{"compound": "AsBe2Ge2P3", "space_group": "C2, No. 5", "system": "(11-1) face", "method": "band alignment (HSE06, as a correction to r2SCAN+rVV10)", "remark": "about 0.3 eV less on a face of like energy", "margin for making oxygen at pH 7 by HSE06 [eV]": 0.37}